Relaxed structures from a DFT study of these cases:
- a 2-atom Bi cluster on bare wurtzite ZnO(10-10)
- a single Bi adatom on bare wurtzite ZnO(10-10)
- a 3-atom Bi cluster on bare wurtzite ZnO(10-10)
- a 4-atom Bi cluster on bare wurtzite ZnO(10-10)

They can include metastable forms and reference structures, such as a clean host or a free molecule. Learned potentials proposed many of the starting structures, and made any amorphous part.

A slab (BiO64Zn64, net moment 1 μB), relaxed in r2SCAN+rVV10 with the first 64 atoms held:
129
Lattice="12.9027 0 0 0 10.3924 0 0 0 27.8" pbc="T T F"
O 1.607 1.972 2
O 4.833 1.972 2
O 8.059 1.972 2
O 11.284 1.972 2
O 1.607 7.168 2
O 4.833 7.168 2
O 8.059 7.168 2
O 11.284 7.168 2
Zn 1.607 0.163 2.344
Zn 4.833 0.163 2.344
Zn 8.059 0.163 2.344
Zn 11.284 0.163 2.344
Zn 1.607 5.359 2.344
Zn 4.833 5.359 2.344
Zn 8.059 5.359 2.344
Zn 11.284 5.359 2.344
Zn 3.22 2.578 2.815
Zn 6.446 2.578 2.815
Zn 9.671 2.578 2.815
Zn 12.897 2.578 2.815
Zn 3.22 7.774 2.815
Zn 6.446 7.774 2.815
Zn 9.671 7.774 2.815
Zn 12.897 7.774 2.815
O 3.22 4.541 2.964
O 6.446 4.541 2.964
O 9.671 4.541 2.964
O 12.897 4.541 2.964
O 3.22 9.737 2.964
O 6.446 9.737 2.964
O 9.671 9.737 2.964
O 12.897 9.737 2.964
O 3.22 1.941 4.765
O 6.446 1.941 4.765
O 9.671 1.941 4.765
O 12.897 1.941 4.765
O 3.22 7.137 4.765
O 6.446 7.137 4.765
O 9.671 7.137 4.765
O 12.897 7.137 4.765
Zn 3.22 5.179 4.878
Zn 6.446 5.179 4.878
Zn 9.671 5.179 4.878
Zn 12.897 5.179 4.878
Zn 3.22 10.376 4.878
Zn 6.446 10.376 4.878
Zn 9.671 10.376 4.878
Zn 12.897 10.376 4.878
Zn 1.607 2.556 5.675
Zn 4.833 2.556 5.675
Zn 8.059 2.556 5.675
Zn 11.284 2.556 5.675
Zn 1.607 7.752 5.675
Zn 4.833 7.752 5.675
Zn 8.059 7.752 5.675
Zn 11.284 7.752 5.675
O 1.607 4.53 5.758
O 4.833 4.53 5.758
O 8.059 4.53 5.758
O 11.284 4.53 5.758
O 1.607 9.726 5.758
O 4.833 9.726 5.758
O 8.059 9.726 5.758
O 11.284 9.726 5.758
O 11.284 7.128 7.545
O 1.615 1.933 7.559
O 4.833 1.932 7.56
O 8.051 1.934 7.56
O 11.284 1.937 7.557
Zn 1.604 5.167 7.636
Zn 4.833 5.156 7.65
Zn 8.062 5.167 7.636
Zn 11.284 5.168 7.623
O 1.584 7.135 7.565
O 4.833 7.129 7.567
O 8.082 7.135 7.565
Zn 1.618 10.345 7.64
Zn 4.833 10.345 7.643
Zn 8.048 10.345 7.64
Zn 11.283 10.35 7.635
Zn -0.001 2.548 8.441
Zn 9.667 2.55 8.442
Zn 3.224 2.587 8.441
Zn 6.442 2.587 8.441
Zn 3.205 7.764 8.449
Zn 6.461 7.764 8.449
O 9.685 4.515 8.548
O 12.883 4.513 8.546
Zn 9.709 7.801 8.483
Zn 12.86 7.802 8.481
O 9.667 9.76 8.537
O 12.901 9.762 8.537
O 3.211 4.545 8.563
O 6.455 4.545 8.562
O 3.224 9.725 8.551
O 6.442 9.725 8.55
O 9.702 7.16 10.343
O 12.867 7.159 10.34
O 3.225 1.936 10.352
O 6.441 1.936 10.351
O 9.681 1.923 10.368
O 12.889 1.922 10.367
Zn 0.054 5.233 10.398
Zn 9.611 5.233 10.403
O 3.203 7.136 10.371
O 6.463 7.136 10.37
Zn 3.205 5.175 10.521
Zn 6.46 5.175 10.521
Zn 9.705 10.304 10.502
Zn 12.863 10.304 10.501
Zn 3.22 10.356 10.498
Zn 6.445 10.357 10.497
Zn 1.61 2.728 10.976
Zn 8.056 2.726 10.976
Zn 11.285 2.7 10.981
Zn 4.833 2.759 10.971
Zn 4.833 7.941 10.968
Zn 1.567 7.955 10.984
Zn 8.098 7.957 10.984
O 1.573 4.542 11.32
O 8.091 4.54 11.319
O 4.832 4.569 11.318
O 11.285 4.563 11.335
O 11.284 9.664 11.3
O 1.606 9.773 11.314
O 4.833 9.753 11.313
O 8.059 9.774 11.314
Zn 11.286 7.789 11.541
Bi 11.298 5.698 13.259

A slab (BiO64Zn64, net moment 1 μB), relaxed in PBEsol with the first 64 atoms held:
129
Lattice="12.9027 0 0 0 10.3924 0 0 0 27.8" pbc="T T F"
O 1.607 1.972 2
O 4.833 1.972 2
O 8.059 1.972 2
O 11.284 1.972 2
O 1.607 7.168 2
O 4.833 7.168 2
O 8.059 7.168 2
O 11.284 7.168 2
Zn 1.607 0.163 2.344
Zn 4.833 0.163 2.344
Zn 8.059 0.163 2.344
Zn 11.284 0.163 2.344
Zn 1.607 5.359 2.344
Zn 4.833 5.359 2.344
Zn 8.059 5.359 2.344
Zn 11.284 5.359 2.344
Zn 3.22 2.578 2.815
Zn 6.446 2.578 2.815
Zn 9.671 2.578 2.815
Zn 12.897 2.578 2.815
Zn 3.22 7.774 2.815
Zn 6.446 7.774 2.815
Zn 9.671 7.774 2.815
Zn 12.897 7.774 2.815
O 3.22 4.541 2.964
O 6.446 4.541 2.964
O 9.671 4.541 2.964
O 12.897 4.541 2.964
O 3.22 9.737 2.964
O 6.446 9.737 2.964
O 9.671 9.737 2.964
O 12.897 9.737 2.964
O 3.22 1.941 4.765
O 6.446 1.941 4.765
O 9.671 1.941 4.765
O 12.897 1.941 4.765
O 3.22 7.137 4.765
O 6.446 7.137 4.765
O 9.671 7.137 4.765
O 12.897 7.137 4.765
Zn 3.22 5.179 4.878
Zn 6.446 5.179 4.878
Zn 9.671 5.179 4.878
Zn 12.897 5.179 4.878
Zn 3.22 10.376 4.878
Zn 6.446 10.376 4.878
Zn 9.671 10.376 4.878
Zn 12.897 10.376 4.878
Zn 1.607 2.556 5.675
Zn 4.833 2.556 5.675
Zn 8.059 2.556 5.675
Zn 11.284 2.556 5.675
Zn 1.607 7.752 5.675
Zn 4.833 7.752 5.675
Zn 8.059 7.752 5.675
Zn 11.284 7.752 5.675
O 1.607 4.53 5.758
O 4.833 4.53 5.758
O 8.059 4.53 5.758
O 11.284 4.53 5.758
O 1.607 9.726 5.758
O 4.833 9.726 5.758
O 8.059 9.726 5.758
O 11.284 9.726 5.758
O 1.613 1.934 7.564
O 4.833 1.932 7.564
O 8.053 1.934 7.565
O 11.284 1.938 7.563
Zn 1.605 5.166 7.64
Zn 8.061 5.166 7.641
Zn 11.284 5.168 7.628
O 1.586 7.135 7.568
O 4.833 7.129 7.571
O 8.08 7.135 7.569
O 11.284 7.129 7.55
Zn 1.616 10.344 7.644
Zn 4.833 10.343 7.647
Zn 8.05 10.344 7.644
Zn 11.284 10.35 7.639
Zn 4.833 5.155 7.654
Zn 3.223 2.586 8.448
Zn 6.442 2.586 8.448
Zn 9.667 2.552 8.452
Zn 12.901 2.551 8.452
Zn 3.206 7.765 8.456
Zn 6.46 7.765 8.456
Zn 9.706 7.8 8.489
Zn 12.862 7.801 8.488
O 3.211 4.546 8.576
O 6.454 4.546 8.576
O 9.685 4.519 8.563
O 12.883 4.519 8.562
O 3.223 9.728 8.563
O 6.443 9.728 8.563
O 9.668 9.762 8.552
O 12.9 9.762 8.551
O 3.225 1.934 10.364
O 6.441 1.934 10.364
O 9.678 1.92 10.384
O 12.891 1.92 10.383
Zn 0.061 5.238 10.419
Zn 9.605 5.238 10.42
O 3.206 7.135 10.383
O 6.46 7.135 10.383
O 9.7 7.164 10.355
O 12.868 7.164 10.354
Zn 3.207 5.175 10.539
Zn 6.458 5.175 10.539
Zn 9.705 10.301 10.521
Zn 12.863 10.301 10.52
Zn 3.22 10.356 10.515
Zn 6.446 10.356 10.515
Zn 1.612 2.745 10.968
Zn 8.054 2.745 10.968
Zn 11.284 2.704 10.981
Zn 4.833 2.774 10.964
Zn 1.572 7.97 10.978
Zn 4.833 7.959 10.963
Zn 8.093 7.971 10.977
O 4.833 4.576 11.349
O 11.284 9.676 11.338
O 1.607 9.781 11.343
O 4.833 9.764 11.341
O 8.059 9.781 11.343
O 1.576 4.55 11.355
O 8.089 4.55 11.355
O 11.284 4.565 11.357
Zn 11.285 7.8 11.554
Bi 11.291 5.73 13.258

A slab (BiO64Zn64, net moment 1 μB), relaxed in rev-vdW-DF2 with the first 64 atoms held:
129
Lattice="12.9027 0 0 0 10.3924 0 0 0 27.8" pbc="T T F"
O 1.607 1.972 2
O 4.833 1.972 2
O 8.059 1.972 2
O 11.284 1.972 2
O 1.607 7.168 2
O 4.833 7.168 2
O 8.059 7.168 2
O 11.284 7.168 2
Zn 1.607 0.163 2.344
Zn 4.833 0.163 2.344
Zn 8.059 0.163 2.344
Zn 11.284 0.163 2.344
Zn 1.607 5.359 2.344
Zn 4.833 5.359 2.344
Zn 8.059 5.359 2.344
Zn 11.284 5.359 2.344
Zn 3.22 2.578 2.815
Zn 6.446 2.578 2.815
Zn 9.671 2.578 2.815
Zn 12.897 2.578 2.815
Zn 3.22 7.774 2.815
Zn 6.446 7.774 2.815
Zn 9.671 7.774 2.815
Zn 12.897 7.774 2.815
O 3.22 4.541 2.964
O 6.446 4.541 2.964
O 9.671 4.541 2.964
O 12.897 4.541 2.964
O 3.22 9.737 2.964
O 6.446 9.737 2.964
O 9.671 9.737 2.964
O 12.897 9.737 2.964
O 3.22 1.941 4.765
O 6.446 1.941 4.765
O 9.671 1.941 4.765
O 12.897 1.941 4.765
O 3.22 7.137 4.765
O 6.446 7.137 4.765
O 9.671 7.137 4.765
O 12.897 7.137 4.765
Zn 3.22 5.179 4.878
Zn 6.446 5.179 4.878
Zn 9.671 5.179 4.878
Zn 12.897 5.179 4.878
Zn 3.22 10.376 4.878
Zn 6.446 10.376 4.878
Zn 9.671 10.376 4.878
Zn 12.897 10.376 4.878
Zn 1.607 2.556 5.675
Zn 4.833 2.556 5.675
Zn 8.059 2.556 5.675
Zn 11.284 2.556 5.675
Zn 1.607 7.752 5.675
Zn 4.833 7.752 5.675
Zn 8.059 7.752 5.675
Zn 11.284 7.752 5.675
O 1.607 4.53 5.758
O 4.833 4.53 5.758
O 8.059 4.53 5.758
O 11.284 4.53 5.758
O 1.607 9.726 5.758
O 4.833 9.726 5.758
O 8.059 9.726 5.758
O 11.284 9.726 5.758
O 1.616 1.934 7.585
O 4.833 1.935 7.586
O 8.05 1.935 7.585
O 11.284 1.937 7.583
Zn 11.284 5.16 7.65
O 1.585 7.138 7.593
O 4.833 7.131 7.593
O 8.08 7.138 7.593
O 11.284 7.132 7.574
Zn 4.833 5.146 7.68
Zn 1.608 5.158 7.664
Zn 8.057 5.158 7.664
Zn 1.617 10.334 7.668
Zn 4.833 10.335 7.672
Zn 8.049 10.334 7.668
Zn 11.284 10.337 7.663
Zn 0 2.537 8.504
Zn 9.666 2.537 8.504
Zn 3.223 2.574 8.508
Zn 6.442 2.574 8.508
Zn 3.207 7.753 8.517
Zn 6.459 7.753 8.517
O 3.212 4.548 8.638
O 6.454 4.548 8.638
O 9.684 4.518 8.612
O 12.885 4.517 8.612
Zn 9.707 7.783 8.553
Zn 12.862 7.783 8.553
O 3.224 9.729 8.623
O 6.442 9.729 8.623
O 9.667 9.759 8.607
O 12.901 9.759 8.607
O 3.223 1.934 10.441
O 6.443 1.934 10.441
O 9.71 7.158 10.439
O 12.858 7.157 10.439
O 9.672 1.918 10.45
O 12.897 1.918 10.45
Zn 0.054 5.219 10.485
Zn 9.612 5.219 10.485
O 3.205 7.133 10.46
O 6.46 7.133 10.46
Zn 3.207 5.163 10.622
Zn 6.458 5.163 10.622
Zn 3.219 10.344 10.593
Zn 6.447 10.344 10.592
Zn 9.699 10.289 10.59
Zn 12.87 10.289 10.59
Zn 1.612 2.725 11.117
Zn 4.833 2.746 11.115
Zn 8.054 2.725 11.118
Zn 11.284 2.664 11.114
Zn 1.565 7.942 11.124
Zn 4.833 7.938 11.113
Zn 8.101 7.942 11.125
O 11.284 9.69 11.442
O 11.284 4.545 11.467
O 1.568 4.551 11.469
O 4.833 4.567 11.47
O 8.098 4.551 11.469
O 1.608 9.771 11.461
O 4.833 9.762 11.46
O 8.058 9.772 11.461
Zn 11.284 7.8 11.691
Bi 11.284 5.679 13.401

A slab (Bi2O64Zn64), relaxed in r2SCAN+rVV10 with the first 64 atoms held:
130
Lattice="12.9027 0 0 0 10.3924 0 0 0 27.8" pbc="T T F"
O 1.607 1.972 2
O 4.833 1.972 2
O 8.059 1.972 2
O 11.284 1.972 2
O 1.607 7.168 2
O 4.833 7.168 2
O 8.059 7.168 2
O 11.284 7.168 2
Zn 1.607 0.163 2.344
Zn 4.833 0.163 2.344
Zn 8.059 0.163 2.344
Zn 11.284 0.163 2.344
Zn 1.607 5.359 2.344
Zn 4.833 5.359 2.344
Zn 8.059 5.359 2.344
Zn 11.284 5.359 2.344
Zn 3.22 2.578 2.815
Zn 6.446 2.578 2.815
Zn 9.671 2.578 2.815
Zn 12.897 2.578 2.815
Zn 3.22 7.774 2.815
Zn 6.446 7.774 2.815
Zn 9.671 7.774 2.815
Zn 12.897 7.774 2.815
O 3.22 4.541 2.964
O 6.446 4.541 2.964
O 9.671 4.541 2.964
O 12.897 4.541 2.964
O 3.22 9.737 2.964
O 6.446 9.737 2.964
O 9.671 9.737 2.964
O 12.897 9.737 2.964
O 3.22 1.941 4.765
O 6.446 1.941 4.765
O 9.671 1.941 4.765
O 12.897 1.941 4.765
O 3.22 7.137 4.765
O 6.446 7.137 4.765
O 9.671 7.137 4.765
O 12.897 7.137 4.765
Zn 3.22 5.179 4.878
Zn 6.446 5.179 4.878
Zn 9.671 5.179 4.878
Zn 12.897 5.179 4.878
Zn 3.22 10.376 4.878
Zn 6.446 10.376 4.878
Zn 9.671 10.376 4.878
Zn 12.897 10.376 4.878
Zn 1.607 2.556 5.675
Zn 4.833 2.556 5.675
Zn 8.059 2.556 5.675
Zn 11.284 2.556 5.675
Zn 1.607 7.752 5.675
Zn 4.833 7.752 5.675
Zn 8.059 7.752 5.675
Zn 11.284 7.752 5.675
O 1.607 4.53 5.758
O 4.833 4.53 5.758
O 8.059 4.53 5.758
O 11.284 4.53 5.758
O 1.607 9.726 5.758
O 4.833 9.726 5.758
O 8.059 9.726 5.758
O 11.284 9.726 5.758
O 1.611 1.934 7.564
O 4.827 1.929 7.551
O 8.064 1.93 7.552
O 11.281 1.934 7.564
Zn 1.607 5.152 7.643
Zn 4.827 5.155 7.639
Zn 8.064 5.155 7.639
Zn 11.284 5.151 7.643
O 1.607 7.127 7.56
O 4.83 7.128 7.559
O 8.062 7.128 7.559
O 11.284 7.127 7.56
Zn 4.833 10.35 7.642
Zn 1.609 10.352 7.642
Zn 8.058 10.35 7.642
Zn 11.282 10.352 7.642
Zn 6.444 2.586 8.419
Zn 12.898 2.578 8.442
Zn 3.219 7.776 8.443
Zn 6.446 7.769 8.438
Zn 9.672 7.776 8.443
Zn 12.897 7.776 8.44
Zn 3.228 2.578 8.454
Zn 9.665 2.579 8.452
O 6.446 4.544 8.539
O 6.446 9.724 8.546
O 3.22 4.537 8.555
O 9.671 4.537 8.556
O 12.897 4.537 8.554
O 3.221 9.734 8.557
O 9.671 9.734 8.556
O 12.897 9.735 8.552
O 6.445 1.934 10.293
O 3.23 1.944 10.366
O 9.661 1.944 10.366
O 12.898 1.941 10.358
O 3.223 7.131 10.357
O 6.446 7.131 10.352
O 9.667 7.132 10.357
O 12.896 7.135 10.353
Zn 3.224 5.164 10.502
Zn 6.447 5.162 10.478
Zn 9.665 5.165 10.505
Zn 12.896 5.17 10.501
Zn 3.223 10.37 10.504
Zn 6.445 10.372 10.485
Zn 9.668 10.371 10.503
Zn 12.897 10.368 10.499
Zn 4.851 2.716 11.048
Zn 8.037 2.724 11.027
Zn 1.612 2.757 10.975
Zn 11.281 2.756 10.973
Zn 1.609 7.952 10.968
Zn 4.836 7.956 10.971
Zn 8.055 7.957 10.971
Zn 11.282 7.954 10.968
O 1.608 4.567 11.32
O 4.84 4.556 11.311
O 8.05 4.556 11.32
O 11.282 4.566 11.32
O 1.608 9.761 11.317
O 4.839 9.764 11.324
O 8.052 9.766 11.324
O 11.283 9.762 11.317
Bi 6.338 2.612 13.731
Bi 5.911 3.472 16.206

A slab (Bi2O64Zn64), relaxed in r2SCAN+rVV10 with the first 64 atoms held:
130
Lattice="12.9027 0 0 0 10.3924 0 0 0 27.8" pbc="T T F"
O 1.607 1.972 2
O 4.833 1.972 2
O 8.059 1.972 2
O 11.284 1.972 2
O 1.607 7.168 2
O 4.833 7.168 2
O 8.059 7.168 2
O 11.284 7.168 2
Zn 1.607 0.163 2.344
Zn 4.833 0.163 2.344
Zn 8.059 0.163 2.344
Zn 11.284 0.163 2.344
Zn 1.607 5.359 2.344
Zn 4.833 5.359 2.344
Zn 8.059 5.359 2.344
Zn 11.284 5.359 2.344
Zn 3.22 2.578 2.815
Zn 6.446 2.578 2.815
Zn 9.671 2.578 2.815
Zn 12.897 2.578 2.815
Zn 3.22 7.774 2.815
Zn 6.446 7.774 2.815
Zn 9.671 7.774 2.815
Zn 12.897 7.774 2.815
O 3.22 4.541 2.964
O 6.446 4.541 2.964
O 9.671 4.541 2.964
O 12.897 4.541 2.964
O 3.22 9.737 2.964
O 6.446 9.737 2.964
O 9.671 9.737 2.964
O 12.897 9.737 2.964
O 3.22 1.941 4.765
O 6.446 1.941 4.765
O 9.671 1.941 4.765
O 12.897 1.941 4.765
O 3.22 7.137 4.765
O 6.446 7.137 4.765
O 9.671 7.137 4.765
O 12.897 7.137 4.765
Zn 3.22 5.179 4.878
Zn 6.446 5.179 4.878
Zn 9.671 5.179 4.878
Zn 12.897 5.179 4.878
Zn 3.22 10.376 4.878
Zn 6.446 10.376 4.878
Zn 9.671 10.376 4.878
Zn 12.897 10.376 4.878
Zn 1.607 2.556 5.675
Zn 4.833 2.556 5.675
Zn 8.059 2.556 5.675
Zn 11.284 2.556 5.675
Zn 1.607 7.752 5.675
Zn 4.833 7.752 5.675
Zn 8.059 7.752 5.675
Zn 11.284 7.752 5.675
O 1.607 4.53 5.758
O 4.833 4.53 5.758
O 8.059 4.53 5.758
O 11.284 4.53 5.758
O 1.607 9.726 5.758
O 4.833 9.726 5.758
O 8.059 9.726 5.758
O 11.284 9.726 5.758
O 8.03 1.926 7.533
O 11.312 1.926 7.533
O 1.582 1.96 7.59
O 4.858 1.96 7.591
Zn 7.998 5.175 7.597
Zn 11.345 5.175 7.597
O 1.605 7.116 7.564
O 4.836 7.116 7.564
O 8.041 7.141 7.559
O 11.303 7.141 7.559
Zn 1.602 10.372 7.643
Zn 4.838 10.372 7.643
Zn 8.045 10.355 7.64
Zn 11.297 10.355 7.64
Zn 1.6 5.135 7.663
Zn 4.84 5.135 7.663
O 9.671 4.512 8.35
Zn 9.671 2.535 8.405
Zn 3.22 7.775 8.441
Zn 9.672 7.807 8.389
Zn 3.22 2.577 8.458
Zn 6.494 2.568 8.531
Zn 12.849 2.568 8.531
Zn 0.008 7.786 8.46
Zn 6.433 7.786 8.46
O 3.22 9.738 8.543
O 9.671 9.743 8.528
O 3.22 4.54 8.579
O 6.465 4.543 8.612
O 12.878 4.543 8.612
O 0 9.743 8.571
O 6.44 9.742 8.571
Zn 9.673 5.127 10.131
O 9.671 1.999 10.241
O 9.672 7.088 10.279
O 3.219 1.959 10.389
O 3.221 7.134 10.364
O 6.466 7.104 10.374
O 12.878 7.105 10.374
Zn 6.466 0.018 10.523
Zn 12.877 0.018 10.523
Zn 9.671 0.059 10.46
O 6.528 1.999 10.452
O 12.814 1.999 10.452
Zn 6.497 5.136 10.549
Zn 12.847 5.137 10.549
Zn 3.221 5.163 10.536
Zn 3.22 10.374 10.493
Zn 8.09 7.953 10.933
Zn 11.254 7.954 10.933
Zn 1.581 2.742 11.006
Zn 4.857 2.741 11.005
Zn 1.593 7.953 10.958
Zn 4.849 7.953 10.958
O 1.58 4.567 11.34
O 4.861 4.565 11.34
O 8.087 9.75 11.289
O 1.598 9.765 11.293
O 4.842 9.766 11.293
O 11.256 9.751 11.29
O 8.221 4.58 11.37
O 11.123 4.58 11.371
Zn 8.162 2.492 11.457
Zn 11.18 2.493 11.456
Bi 9.671 4.862 13.057
Bi 9.671 2.075 13.742

A slab (Bi2O64Zn64), relaxed in r2SCAN+rVV10 with the first 64 atoms held:
130
Lattice="12.9027 0 0 0 10.3924 0 0 0 27.8" pbc="T T F"
O 1.607 1.972 2
O 4.833 1.972 2
O 8.059 1.972 2
O 11.284 1.972 2
O 1.607 7.168 2
O 4.833 7.168 2
O 8.059 7.168 2
O 11.284 7.168 2
Zn 1.607 0.163 2.344
Zn 4.833 0.163 2.344
Zn 8.059 0.163 2.344
Zn 11.284 0.163 2.344
Zn 1.607 5.359 2.344
Zn 4.833 5.359 2.344
Zn 8.059 5.359 2.344
Zn 11.284 5.359 2.344
Zn 3.22 2.578 2.815
Zn 6.446 2.578 2.815
Zn 9.671 2.578 2.815
Zn 12.897 2.578 2.815
Zn 3.22 7.774 2.815
Zn 6.446 7.774 2.815
Zn 9.671 7.774 2.815
Zn 12.897 7.774 2.815
O 3.22 4.541 2.964
O 6.446 4.541 2.964
O 9.671 4.541 2.964
O 12.897 4.541 2.964
O 3.22 9.737 2.964
O 6.446 9.737 2.964
O 9.671 9.737 2.964
O 12.897 9.737 2.964
O 3.22 1.941 4.765
O 6.446 1.941 4.765
O 9.671 1.941 4.765
O 12.897 1.941 4.765
O 3.22 7.137 4.765
O 6.446 7.137 4.765
O 9.671 7.137 4.765
O 12.897 7.137 4.765
Zn 3.22 5.179 4.878
Zn 6.446 5.179 4.878
Zn 9.671 5.179 4.878
Zn 12.897 5.179 4.878
Zn 3.22 10.376 4.878
Zn 6.446 10.376 4.878
Zn 9.671 10.376 4.878
Zn 12.897 10.376 4.878
Zn 1.607 2.556 5.675
Zn 4.833 2.556 5.675
Zn 8.059 2.556 5.675
Zn 11.284 2.556 5.675
Zn 1.607 7.752 5.675
Zn 4.833 7.752 5.675
Zn 8.059 7.752 5.675
Zn 11.284 7.752 5.675
O 1.607 4.53 5.758
O 4.833 4.53 5.758
O 8.059 4.53 5.758
O 11.284 4.53 5.758
O 1.607 9.726 5.758
O 4.833 9.726 5.758
O 8.059 9.726 5.758
O 11.284 9.726 5.758
O 4.825 1.93 7.542
O 8.066 1.927 7.542
O 1.613 1.948 7.576
O 11.257 1.946 7.584
Zn 8.082 5.148 7.637
Zn 11.287 5.142 7.649
Zn 1.598 5.152 7.633
Zn 4.827 5.168 7.617
O 1.609 7.129 7.564
O 4.823 7.136 7.559
O 8.069 7.123 7.559
O 11.288 7.122 7.559
Zn 1.603 10.366 7.638
Zn 4.841 10.355 7.639
Zn 8.061 10.353 7.64
Zn 11.274 10.363 7.644
Zn 6.449 2.591 8.418
Zn 12.885 2.579 8.449
Zn 3.217 7.793 8.437
Zn 6.452 7.754 8.433
Zn 9.679 7.78 8.444
Zn 12.894 7.778 8.441
Zn 3.247 2.569 8.473
Zn 9.626 2.559 8.523
O 3.225 4.538 8.539
O 6.436 4.556 8.517
O 6.448 9.705 8.535
O 12.895 9.738 8.55
O 0.005 4.54 8.57
O 9.679 4.523 8.552
O 3.219 9.747 8.554
O 9.669 9.738 8.569
O 6.456 1.943 10.243
O 9.686 7.103 10.345
O 3.249 1.975 10.386
O 9.585 1.957 10.443
O 12.89 1.952 10.373
Zn 6.494 5.115 10.423
Zn 3.199 5.172 10.414
O 0.003 7.132 10.358
O 3.243 7.137 10.362
O 6.419 7.092 10.351
Zn 3.213 0.001 10.489
Zn 9.677 5.123 10.502
Zn 0.006 5.163 10.521
Zn 6.489 10.389 10.452
Zn 9.644 10.381 10.527
Zn 12.891 10.375 10.497
Zn 4.853 8.01 10.939
Zn 11.239 2.728 10.986
Zn 1.609 2.755 10.984
Zn 8.058 7.89 10.954
Zn 1.615 7.959 10.958
Zn 11.279 7.955 10.959
Zn 4.911 2.466 11.261
Zn 7.953 2.66 11.341
O 4.828 4.518 11.298
O 11.302 4.544 11.326
O 1.645 4.573 11.345
O 8.059 4.552 11.3
O 8.043 9.695 11.319
O 1.61 9.768 11.309
O 4.851 9.813 11.302
O 11.277 9.763 11.31
Bi 4.676 4.244 13.493
Bi 6.486 2.142 13.751

A slab (Bi2O64Zn64), relaxed in PBEsol with the first 64 atoms held:
130
Lattice="12.9027 0 0 0 10.3924 0 0 0 27.8" pbc="T T F"
O 1.607 1.972 2
O 4.833 1.972 2
O 8.059 1.972 2
O 11.284 1.972 2
O 1.607 7.168 2
O 4.833 7.168 2
O 8.059 7.168 2
O 11.284 7.168 2
Zn 1.607 0.163 2.344
Zn 4.833 0.163 2.344
Zn 8.059 0.163 2.344
Zn 11.284 0.163 2.344
Zn 1.607 5.359 2.344
Zn 4.833 5.359 2.344
Zn 8.059 5.359 2.344
Zn 11.284 5.359 2.344
Zn 3.22 2.578 2.815
Zn 6.446 2.578 2.815
Zn 9.671 2.578 2.815
Zn 12.897 2.578 2.815
Zn 3.22 7.774 2.815
Zn 6.446 7.774 2.815
Zn 9.671 7.774 2.815
Zn 12.897 7.774 2.815
O 3.22 4.541 2.964
O 6.446 4.541 2.964
O 9.671 4.541 2.964
O 12.897 4.541 2.964
O 3.22 9.737 2.964
O 6.446 9.737 2.964
O 9.671 9.737 2.964
O 12.897 9.737 2.964
O 3.22 1.941 4.765
O 6.446 1.941 4.765
O 9.671 1.941 4.765
O 12.897 1.941 4.765
O 3.22 7.137 4.765
O 6.446 7.137 4.765
O 9.671 7.137 4.765
O 12.897 7.137 4.765
Zn 3.22 5.179 4.878
Zn 6.446 5.179 4.878
Zn 9.671 5.179 4.878
Zn 12.897 5.179 4.878
Zn 3.22 10.376 4.878
Zn 6.446 10.376 4.878
Zn 9.671 10.376 4.878
Zn 12.897 10.376 4.878
Zn 1.607 2.556 5.675
Zn 4.833 2.556 5.675
Zn 8.059 2.556 5.675
Zn 11.284 2.556 5.675
Zn 1.607 7.752 5.675
Zn 4.833 7.752 5.675
Zn 8.059 7.752 5.675
Zn 11.284 7.752 5.675
O 1.607 4.53 5.758
O 4.833 4.53 5.758
O 8.059 4.53 5.758
O 11.284 4.53 5.758
O 1.607 9.726 5.758
O 4.833 9.726 5.758
O 8.059 9.726 5.758
O 11.284 9.726 5.758
O 8.033 1.927 7.54
O 11.31 1.927 7.54
O 1.582 1.957 7.594
O 4.858 1.957 7.594
Zn 8.001 5.171 7.603
Zn 11.342 5.171 7.603
O 1.604 7.115 7.568
O 4.836 7.115 7.568
O 8.042 7.139 7.564
O 11.3 7.139 7.564
Zn 1.603 10.369 7.647
Zn 4.837 10.369 7.647
Zn 8.047 10.355 7.643
Zn 11.296 10.355 7.643
Zn 1.6 5.133 7.666
Zn 4.84 5.133 7.666
Zn 9.671 2.531 8.424
O 9.671 4.512 8.374
Zn 3.22 7.774 8.447
Zn 9.671 7.804 8.402
Zn 3.22 2.576 8.463
Zn 6.491 2.567 8.539
Zn 12.851 2.566 8.539
Zn 0.006 7.785 8.466
Zn 6.434 7.785 8.466
O 9.671 9.743 8.543
O 3.22 4.541 8.589
O 6.464 4.543 8.622
O 12.879 4.543 8.623
O -0.001 9.743 8.582
O 3.22 9.738 8.555
O 6.441 9.743 8.582
Zn 9.672 5.128 10.158
O 9.671 1.99 10.262
O 9.671 7.09 10.305
O 3.22 1.953 10.398
O 3.22 7.129 10.375
O 6.465 7.105 10.387
O 12.878 7.105 10.387
Zn 6.463 0.014 10.538
Zn 12.88 0.014 10.538
Zn 9.671 0.051 10.48
O 6.523 1.993 10.464
O 12.819 1.993 10.464
Zn 3.22 10.371 10.511
Zn 6.488 5.14 10.561
Zn 12.855 5.14 10.561
Zn 3.22 5.161 10.551
Zn 8.085 7.97 10.932
Zn 11.257 7.969 10.933
Zn 1.585 2.755 10.996
Zn 4.855 2.755 10.996
Zn 1.594 7.966 10.951
Zn 4.846 7.966 10.951
O 1.599 9.77 11.325
O 4.841 9.77 11.325
O 8.083 9.759 11.327
O 11.259 9.759 11.327
O 1.583 4.572 11.37
O 4.857 4.572 11.369
O 8.209 4.574 11.387
O 11.134 4.574 11.388
Zn 8.155 2.494 11.465
Zn 11.188 2.494 11.466
Bi 9.671 4.821 13.078
Bi 9.671 2.028 13.733
